Simulation summary

Task: estimate the mBEEF result for Cd3Sc3As3SeS2 [Cm].
Answer: energy relative to the composition-weighted average of CdScAsS and CdScAsSe in their R3m forms -0.099 meV atom⁻¹